{"formula": "GaI5Rb4", "sg": "#79", "case": "(110) surface plane, t_film = 15.9 Å", "xc": "MS-PBEl", "electron affinity [eV]": 1.09}
{"formula": "Cd3MgTe5Zn", "sg": "#160", "case": "(11-20) surface plane, t_film = 9.0 Å", "xc": "DFT-LDA", "electron affinity [eV]": 3.82}
{"formula": "BiVO4", "sg": "Pbcn", "case": "(010) surface, 5.9 Å film", "xc": "r²SCAN+rVV10", "electron affinity [eV]": 4.61}
{"formula": "alpha-C3Mg2", "case": "(001) surface plane, t_film = 5.6 Å", "xc": "GGA-PBEsol", "electron affinity [eV]": 2.70}
{"formula": "HfSe2", "sg": "#166", "case": "2D form, 4-layer stack", "xc": "DFT-LDA", "electron affinity [eV]": 5.47}
{"formula": "BrSbSr2", "sg": "#141", "case": "(001) surface plane, t_film = 10.0 Å", "xc": "r²SCAN", "electron affinity [eV]": 2.49}
{"formula": "C4HfSiZr2", "sg": "#156", "case": "(11-20) surface plane, t_film = 3.4 Å", "xc": "HSE", "electron affinity [eV]": 2.41}
{"formula": "HfO8SiSn2", "sg": "#71", "case": "(010) surface plane, t_film = 9.8 Å", "xc": "HSE", "electron affinity [eV]": 4.87}
{"formula": "MnS2", "sg": "#166", "case": "2D form, 1-layer", "xc": "r²SCAN+rVV10", "electron affinity [eV]": 5.44}
{"formula": "Sr3PbTe4", "sg": "P4/mmm", "case": "(110) surface, 9.8 Å film", "xc": "DFT-LDA", "electron affinity [eV]": 3.27}
{"formula": "Rb2KAt3", "sg": "P-3m1", "case": "(11-20) surface, 10.4 Å film", "xc": "rev-vdW-DF2", "electron affinity [eV]": 2.56}
{"formula": "Mo2SeS3", "case": "sheet", "xc": "TASK", "remark": "doubtful", "electron affinity [eV]": 4.24}
{"formula": "La2STe2", "sg": "#36", "case": "(110) surface plane, t_film = 8.7 Å", "xc": "r²SCAN", "electron affinity [eV]": 3.59}
{"formula": "Ga3Al2P5", "sg": "Imm2", "case": "(010) surface, 9.6 Å film", "xc": "PBEsol+D3(BJ)", "electron affinity [eV]": 4.70}
{"formula": "CaCl4CsRb", "sg": "#107", "case": "(100) surface plane, t_film = 5.3 Å", "xc": "HSE", "electron affinity [eV]": 1.16}
{"formula": "F6Fr2RhTl", "sg": "#225", "case": "(110) surface plane, t_film = 13.1 Å", "xc": "HSE", "electron affinity [eV]": 2.25}